First-principles data

According to r2SCAN meta-GGA, La2TeSeH2 (space group P-6m2, no. 187) has a density of 6.260 g/cm^3, an average nearest-neighbor distance of 2.674 Å, a lattice constant a of 4.166 Å, a lattice constant c of 8.586 Å and a mean La-site bond distance (CN = 3) of 2.405 Å.

According to DFT-LDA, Cd2Zn2SSe2Te (space group Amm2, no. 38) has an E_f of -0.55 eV per atom.

At the r2SCAN+rVV10 level, Al5ScY4 (space group P4/mmm, no. 123) shows an electronic density of states near the Fermi level (within about 0.2 eV) of 0.363 states/eV per atom.

In experiments on Mg0.5Zn0.5O (alloy), the band gap is 4.5 eV (film). According to HSE06 hybrid DFT, ZnMgO2 (space group P-6m2, no. 187) has a computed band gap of 2.81 eV.